DFT-PBEsol predicts that PtSbSe (P3m1) has a calculated energy gap of 0.00 eV.

optB88-vdW predicts that TaNb₂W₃Al₂ (C2, #5) has a calculated energy gap of 0.00 eV.

hybrid DFT (HSE06) predicts that ordered BaMg₀.₇₅Zn₀.₂₅ (P4/mmm, #123) (-1.2% biaxial strain in the (001) plane) has a calculated energy gap of 0.00 eV.

DFT (r2SCAN) gives A15 Mo3Al (Pm-3n) (+2.25% biaxial strain in the (111) plane) a calculated energy gap of 0.00 eV. When unstrained Mo3Al (A15, Pm-3n) is measured, the band gap is 0 eV (a metal, no gap).

HSEsol predicts that Hf₃Mn₂Ag (P4/mmm, #123) (at 15 GPa) has a calculated energy gap of 0.00 eV.

v2-sregTM gives FeCoPt₂ (P4/mmm, #123) a calculated energy gap of 0.00 eV.

B1WC predicts that ordered PbSnSe₁.₅Te₀.₅ (P4mm, #99) has a calculated energy gap of 0.88 eV.

r2SCAN+D3(BJ) gives GeP₂O₆F₂ (P3̄, #147) (on the lattice of TiP2O6F2) a calculated energy gap of 5.23 eV.